{"formula": "Sc2Tl3SbSe6", "sg": "#12", "xc": "r2SCAN+rVV10", "Tl 6s PDOS per atom integrated over occupied states": 1.9, "mean energy of the filled thallium 6s states measured from the valence band edge [eV]": -5.25, "Tl 6p PDOS per atom integrated over occupied states": 1.0, "Sc 3d PDOS per atom integrated over occupied states": 1.6, "Sb 5s PDOS per atom integrated over occupied states": 1.9, "mean energy of the filled antimony 5s states measured from the valence band edge [eV]": -8.65}
{"formula": "Al5Ni4Y2", "sg": "#69", "xc": "r²SCAN", "Y 4d PDOS per atom integrated over occupied states": 2.1, "DOS-weighted average of E − EF over occupied Y 4d states [eV]": -2.24, "Ni 3d PDOS per atom integrated over occupied states": 8.9, "DOS-weighted average of E − EF over occupied Ni 3d states [eV]": -2.01, "Al 3p PDOS per atom integrated over occupied states": 2.4, "DOS-weighted average of E − EF over occupied Al 3p states [eV]": -3.33}
{"formula": "Pd8Ga2Se", "sg": "C2/m", "xc": "r²SCAN", "Se 4p PDOS per atom integrated over occupied states": 4.2, "DOS-weighted average of E − EF over occupied Se 4p states [eV]": -5.64}
{"formula": "K2Cu(SO4)2·6H2O", "sg": "P21/c", "xc": "r2SCAN+U", "S 3p PDOS per atom integrated over occupied states": 1.2, "mean energy of the filled sulfur 3p states measured from the valence band edge [eV]": -5.95, "O 2p PDOS per atom integrated over occupied states": 5.0, "mean energy of the filled oxygen 2p states measured from the valence band edge [eV]": -3.33}
{"formula": "SnCuPd4Sc2", "sg": "#166", "xc": "r²SCAN", "Sc 3d PDOS per atom integrated over occupied states": 1.7, "DOS-weighted average of E − EF over occupied Sc 3d states [eV]": -2.73, "Pd 4d PDOS per atom integrated over occupied states": 9.3, "DOS-weighted average of E − EF over occupied Pd 4d states [eV]": -3.41, "Cu 3d PDOS per atom integrated over occupied states": 9.8, "DOS-weighted average of E − EF over occupied Cu 3d states [eV]": -2.33}
{"formula": "Pt4MgSr", "sg": "#216", "xc": "r²SCAN", "Pt 5d PDOS per atom integrated over occupied states": 9.1, "DOS-weighted average of E − EF over occupied Pt 5d states [eV]": -3.22}
{"formula": "ZrPd2Au", "sg": "Pmmn", "xc": "r²SCAN", "Zr 4d PDOS per atom integrated over occupied states": 2.9, "DOS-weighted average of E − EF over occupied Zr 4d states [eV]": -2.91, "Pd 4d PDOS per atom integrated over occupied states": 9.3, "DOS-weighted average of E − EF over occupied Pd 4d states [eV]": -3.14, "Au 5d PDOS per atom integrated over occupied states": 9.6, "DOS-weighted average of E − EF over occupied Au 5d states [eV]": -5.15}
{"formula": "BiGe4Te5", "sg": "#71", "xc": "r2SCAN+rVV10", "Ge 4p PDOS per atom integrated over occupied states": 2.2, "Te 5s PDOS per atom integrated over occupied states": 1.8, "DOS-weighted average of E − EF over occupied Te 5s states [eV]": -11.89, "Te 5p PDOS per atom integrated over occupied states": 4.1, "DOS-weighted average of E − EF over occupied Te 5p states [eV]": -3.53}
{"formula": "CeCsPo2", "sg": "#166", "xc": "r2SCAN+rVV10", "Cs 5p PDOS per atom integrated over occupied states": 6.0, "mean energy of the filled cesium 5p states measured from the valence band edge [eV]": -9.14, "Ce 5d PDOS per atom integrated over occupied states": 1.7, "mean energy of the filled cerium 5d states measured from the valence band edge [eV]": -2.17, "Ce 4f PDOS per atom integrated over occupied states": 1.2, "mean energy of the filled cerium 4f states measured from the valence band edge [eV]": -0.12}
{"formula": "Hf4PSe5", "sg": "C2/m", "xc": "r²SCAN", "Hf 5d PDOS per atom integrated over occupied states": 2.9, "P 3p PDOS per atom integrated over occupied states": 3.8, "DOS-weighted average of E − EF over occupied P 3p states [eV]": -4.85, "Se 4p PDOS per atom integrated over occupied states": 4.5, "DOS-weighted average of E − EF over occupied Se 4p states [eV]": -3.62}
{"formula": "ordered BaBr0.5Cl1.5", "sg": "#115", "xc": "r2SCAN+rVV10", "Ba 5p PDOS per atom integrated over occupied states": 6.0, "mean energy of the filled barium 5p states measured from the valence band edge [eV]": -10.65, "Br 4p PDOS per atom integrated over occupied states": 5.8, "mean energy of the filled bromine 4p states measured from the valence band edge [eV]": -0.84, "Cl 3p PDOS per atom integrated over occupied states": 5.8, "mean energy of the filled chlorine 3p states measured from the valence band edge [eV]": -1.25}
{"formula": "CoYGe", "sg": "#62", "xc": "r²SCAN", "Ge 4p PDOS per atom integrated over occupied states": 3.2, "DOS-weighted average of E − EF over occupied Ge 4p states [eV]": -2.88}
{"formula": "AgCuBa2", "sg": "#160", "xc": "r2SCAN+rVV10", "Ba 5p PDOS per atom integrated over occupied states": 6.0, "DOS-weighted average of E − EF over occupied Ba 5p states [eV]": -14.44, "Cu 3d PDOS per atom integrated over occupied states": 9.9, "DOS-weighted average of E − EF over occupied Cu 3d states [eV]": -2.78, "Ag 4d PDOS per atom integrated over occupied states": 9.9, "DOS-weighted average of E − EF over occupied Ag 4d states [eV]": -5.29}
{"formula": "ScCu4Sn", "sg": "F-43m", "xc": "r²SCAN", "Sn 5p PDOS per atom integrated over occupied states": 3.4, "DOS-weighted average of E − EF over occupied Sn 5p states [eV]": -4.12}
{"formula": "BaMnGeS4", "sg": "Fdd2", "xc": "r2SCAN+rVV10", "Ba 5p PDOS per atom integrated over occupied states": 6.0, "mean energy of the filled barium 5p states measured from the valence band edge [eV]": -12.06, "Mn 3d PDOS per atom integrated over occupied states": 5.3, "mean energy of the filled manganese 3d states measured from the valence band edge [eV]": -2.30, "Ge 4s PDOS per atom integrated over occupied states": 1.2, "mean energy of the filled germanium 4s states measured from the valence band edge [eV]": -10.15}
{"formula": "RhMgAsO6", "sg": "#163", "xc": "r²SCAN", "Rh 4d PDOS per atom integrated over occupied states": 6.8, "mean energy of the filled rhodium 4d states measured from the valence band edge [eV]": -3.82, "As 4s PDOS per atom integrated over occupied states": 0.6, "mean energy of the filled arsenic 4s states measured from the valence band edge [eV]": -9.78, "As 4p PDOS per atom integrated over occupied states": 1.1, "mean energy of the filled arsenic 4p states measured from the valence band edge [eV]": -6.25}
{"formula": "UCoAs2", "sg": "P4/nmm", "xc": "r²SCAN", "U 6d PDOS per atom integrated over occupied states": 2.9, "U 5f PDOS per atom integrated over occupied states": 2.9, "DOS-weighted average of E − EF over occupied U 5f states [eV]": -1.02, "Co 3d PDOS per atom integrated over occupied states": 7.8, "DOS-weighted average of E − EF over occupied Co 3d states [eV]": -2.25, "As 4s PDOS per atom integrated over occupied states": 1.5}
{"formula": "TaAg2Se4", "sg": "#111", "xc": "r2SCAN+rVV10", "Ag 4d PDOS per atom integrated over occupied states": 9.7, "DOS-weighted average of E − EF over occupied Ag 4d states [eV]": -3.88, "Ta 5d PDOS per atom integrated over occupied states": 3.8, "Se 4p PDOS per atom integrated over occupied states": 4.5, "DOS-weighted average of E − EF over occupied Se 4p states [eV]": -2.34}
{"formula": "CrZn2O4", "sg": "#74", "xc": "r2SCAN+U", "Zn 3d PDOS per atom integrated over occupied states": 9.9, "DOS-weighted average of E − EF over occupied Zn 3d states [eV]": -5.04, "Cr 3d PDOS per atom integrated over occupied states": 3.9, "DOS-weighted average of E − EF over occupied Cr 3d states [eV]": -3.12, "O 2p PDOS per atom integrated over occupied states": 5.1, "DOS-weighted average of E − EF over occupied O 2p states [eV]": -3.54}
{"formula": "AlZnEr", "sg": "#194", "xc": "r²SCAN", "Er 5d PDOS per atom integrated over occupied states": 2.4, "DOS-weighted average of E − EF over occupied Er 5d states [eV]": -2.04, "Zn 3d PDOS per atom integrated over occupied states": 9.9, "DOS-weighted average of E − EF over occupied Zn 3d states [eV]": -7.37, "Al 3p PDOS per atom integrated over occupied states": 2.8, "DOS-weighted average of E − EF over occupied Al 3p states [eV]": -2.19}
{"formula": "Hf4In2BN", "sg": "P-3m1", "xc": "r²SCAN", "B 2p PDOS per atom integrated over occupied states": 2.6, "DOS-weighted average of E − EF over occupied B 2p states [eV]": -1.90, "N 2p PDOS per atom integrated over occupied states": 4.0, "DOS-weighted average of E − EF over occupied N 2p states [eV]": -5.88}
{"formula": "Y5Si3H", "sg": "#193", "xc": "r²SCAN", "Y 4d PDOS per atom integrated over occupied states": 2.1, "DOS-weighted average of E − EF over occupied Y 4d states [eV]": -2.25, "Si 3p PDOS per atom integrated over occupied states": 3.2, "DOS-weighted average of E − EF over occupied Si 3p states [eV]": -2.17, "H 1s PDOS per atom integrated over occupied states": 1.2, "DOS-weighted average of E − EF over occupied H 1s states [eV]": -5.44}
{"formula": "TlCdMgEu", "sg": "#216", "xc": "r²SCAN", "Eu 5d PDOS per atom integrated over occupied states": 2.3, "DOS-weighted average of E − EF over occupied Eu 5d states [eV]": -2.48, "Eu 4f PDOS per atom integrated over occupied states": 6.9, "DOS-weighted average of E − EF over occupied Eu 4f states [eV]": -0.52, "Cd 4d PDOS per atom integrated over occupied states": 9.9, "DOS-weighted average of E − EF over occupied Cd 4d states [eV]": -9.22}
{"formula": "Ni4PtIn", "sg": "F-43m", "xc": "r²SCAN", "In 5p PDOS per atom integrated over occupied states": 2.5, "DOS-weighted average of E − EF over occupied In 5p states [eV]": -4.38}